Calculated properties

Calculations on a H interstitial in alpha-tantalum oxide phosphate with the study of a defect (r²SCAN, against HSE06's band edges, with one trapped carrier's self-interaction removed) yield a defect's formation energy in mid-gap, under the growth that favours it of 0.28 eV.
With the study of a defect (r²SCAN+rVV10, against HSE06's band edges, with one trapped carrier's self-interaction removed), we obtain for interstitial H in KTlBr2 (R-3m) a defect's formation energy in mid-gap, under the growth that favours it of 2.39 eV.
Calculations on a H interstitial in monoclinic diarsenic triselenide (P2₁/c, no. 14) with the study of a defect (r²SCAN+rVV10, against HSE06's band edges) yield a defect's formation energy in mid-gap, under the growth that favours it of 1.49 eV.
With the study of a defect (r²SCAN+rVV10, against HSE06's band edges), we obtain for a C-for-N substitution in antiperovskite Ca₃PN (Pnma, no. 62) a defect's formation energy in mid-gap, under the growth that favours it of 1.73 eV, a peak energy of the emission of 0.79 eV and a defect's classical barrier to capture of 0.40 eV.